Computed values

VMnCrAlO6 (#146) was studied in PBE (remark: doubtful: the cell and its end members may not have kept one structure), where its energy of mixing from VCr2AlO6 and VMn2AlO6 in the R3 structure equals 0.577 meV/atom.